r2SCAN+U run on Sr3ScCrO6 [R-3c] finished: Pugh ratio (K/G) = 1.65, longitudinal acoustic velocity = 6.58 km/s, transverse sound velocity = 3.81 km/s, mean acoustic wave velocity = 4.23 km/s, θ_Debye = 530 K, lower limit of lattice thermal conductivity = 1.4 W/(m·K)